PBEsol ΔSCF on r²SCAN+rVV10 geometries gives a Cl atom (bonded to W, and to 2 Co of the surface; one of 3 alike) of intact adsorbed WCl5 on pristine Co(0001) (at a coverage of 1.19/nm²) (remark: not checked against measurements) a core-level Cl 2p3/2 binding-energy shift (relative to Cl bonded to H in gaseous HCl, after adding the adsorbate-free surface's work function) of -3.20 eV.
DFT-HSE06 gives the complex formed by Hf-site Sc and Hf-site Zr in monoclinic hafnia in No. 14 (charge 0, spin 1/2, about C1 symmetry, nucleus: Sc with 7 O at 2.06 to 2.33 Å, part of the defect, 2.19 Å from the atom with the most spin) (remark: transition-metal guests' couplings missed their lab check) a principal ⁴⁵Sc hyperfine value (smallest in size) of -11.3 MHz, a principal ⁴⁵Sc hyperfine value (middle in size) of -11.6 MHz, a principal ⁴⁵Sc hyperfine value (largest in size) of -12.3 MHz and a core-polarization part of the isotropic ⁴⁵Sc hyperfine coupling of 1.32 MHz.